Within GGA-PBEsol, Li3SbSe3 (No. 148) is found to have an average volume per atom of 22.2 Å^3/atom.
Boron at the carbon position (site 5 of 5) in Sn6C5Ge (No. 156) (1-in-15 replacement) was studied in rVV10, where its density of states N(E) averaged over approximately EF ± 0.4 eV equals 0.105 states/eV per atom.
When ZnSe (F-43m) is measured, the electron affinity is 3.9 eV. A (10-10) slab of wurtzite ZnSe (film thickness 6.9 Å) was studied in rev-vdW-DF2, where its electron affinity equals 3.97 eV.
A sheet of BiSbSe2Te (R-3m) (1 layer) was studied in PBE+D3(BJ), where its energy of cleavage equals 0.43 J/m^2.
Within rVV10, a 2D sheet of TaWS4 (No. 8) (number of layers: 3) is found to have a density of states N(E) averaged over approximately EF ± 0.2 eV of 0.416 states/eV per atom.
Within PET-OMat-S (machine-learned potential), the (11-20) surface of CoPdNi (P3m1) (6.5 Å film) is found to have a surface energy of 1.85 J/m^2.
A (11-20) slab of ordered Sn0.5Ge0.25Si0.25 (No. 160) (4.3-Å-thick slab passivated with hydrogen) was studied in r²SCAN+D3(BJ), where its theoretical minimum direct band gap equals 2.190 eV.
As measured, bulk CuSbS2 (Pnma) has a band gap of 1.5 eV (approximate). A (100) slab of chalcostibite CuSbS2 (film thickness 15.0 Å) was studied in r²SCAN, where its theoretical bandgap equals 0.29 eV.
A (010) slab of ordered ZnS0.5Se0.5 (No. 26) (film thickness 6.8 Å) was studied in PBE0@PBE, where its theoretical minimum direct band gap equals 3.556 eV.
Within MACE-MPA-0 (machine-learned potential), yttrium at the calcium position in infinite-layer CaCuO2 (1-in-8 replacement) is found to have a substitution energy E_sub of -1.98 eV.
Within GGA-PBE, a (001) film of Fe2Ni3 (about 13 Å thick ({110} on the underlying cubic axes), with Pd for the outermost Ni) is found to have a net magnetization of 1.46 μB per atom.
When Al2O3 (corundum, R-3c) is measured, the formation enthalpy is -1675 kJ/mol (298 K). Within GGA-PBEsol, theta-Al2O3 (remark: doubtful: it includes the strain energy of another functional's geometry) is found to have an E_form of -3.02 eV per atom.
Within r²SCAN+D3(BJ), antimony at the sulfur position (site 4 of 6) in PdTiMoS6 (No. 8) (1-in-18 replacement) is found to have a density of states N(E) averaged over approximately EF ± 0.4 eV of 0.266 states/eV per atom.
Experimentally, ZrO2 (phase not stated) has an electron affinity of 2.5 eV. A (100) slab of anatase-type ZrO2 (film thickness 6.0 Å) was studied in HSE06@PBE, where its electron affinity equals 2.20 eV.
Within GGA-PBE, a neutral Al vacancy in NiAl (R-3m) (32-atom cell) is found to have an average outward relaxation of the first-neighbor shell around the defect of -0.030 angstrom and a maximum host-atom displacement Δr_max of 0.068 angstrom.
Within PET-MAD-S 1.6 (machine-learned potential), the (11-20) surface of Y2ScInN4 (R3m) (6.7 Å film) is found to have a surface energy of 2.09 J/m^2.